First-principles data

When a two-dimensional structure of SnPbO2 (P4mm) (2 monolayers) is calculated with rev-vdW-DF2 (remark: doubtful), the ionization energy is 5.61 eV.
We ran PBEsol on a film, in (11-20) orientation, of Y2CSe (thickness: approx. 7 Å, indexing: ordered cell) and found that its ionization energy is 3.36 eV.